Simulation summary

Compound; Symmetry; System; Theory; Remark; Isotropic ⁸⁹Y hyperfine coupling a [MHz]; Axial ⁸⁹Y hyperfine coupling b (A∥ = a + 2b) [MHz]
cubic Y2O3; Ia-3; Al on Y's site next to interstitial H, charge 0, spin 1/2, on the Y site with 6 O at a mean 2.28 Å, about C1 symmetry, nucleus: Y with 6 O at 2.20 to 2.46 Å, 3.97 Å from the atom with the most spin; r2SCAN on HSE06 geometries; "this charge is never the stable one; the isotropic part lacks core polarization"; -18.5; -2.50